{"compound": "Y9Al5S21", "space_group": "R3", "method": "r2SCAN shifted to the HSE06 gap", "long-wavelength refractive index": 2.46, "electronic part of the relative permittivity (εel)": 6.07, "RI at 589 nm": 2.59, "optical birefringence (λ → ∞)": 0.011, "birefringence at 589 nm": 0.012, "Abbe number (νd)": 16}
{"compound": "Rb2ZnSe2", "space_group": "Ibam, no. 72", "method": "HSE", "calculated direct band gap [eV]": 3.20, "calculated band-gap energy (incl. SOC) [eV]": 3.08}
{"compound": "BaZnSbH", "space_group": "P3m1, no. 156", "method": "r²SCAN", "in-plane (ab) electron effective mass [m₀]": 0.13, "electron effective mass along [001] [m₀]": 1.2}
{"compound": "CeMn2I8", "space_group": "C2/m, no. 12", "method": "r2SCAN+U+rVV10", "modulus of the Mn atomic spin moment with SO coupling [Bohr magnetons]": 4.49}
{"compound": "TiCuGa", "space_group": "P63/mmc, no. 194", "method": "r²SCAN", "CIE 1976 lightness": 75, "a* coordinate in CIELAB color space": 1, "b*": 5, "C* value in CIELAB color space": 5}
{"compound": "TlCuPu2S4", "space_group": "Cmcm, no. 63", "method": "r²SCAN", "DOS effective mass md* of the conduction band [m₀]": 5.5, "Nc at 300 K [per cm³]": 3.3e+20, "energy distance to the next-lowest conduction band with the same spin orientation [eV]": 0.00, "effective mass of holes [m₀]": 3.0, "hole DOS effective mass [m₀]": 2.9, "Nv at 300 K [per cm³]": 1.2e+20}
{"compound": "Sr4MnRuO8", "space_group": "Cmmm, no. 65", "method": "HSE", "calculated bandgap [eV]": 1.38}
{"compound": "Fr2KInCl6", "space_group": "Fm-3m, no. 225", "method": "r2SCAN+rVV10", "electron effective mass m* [m₀]": 0.55}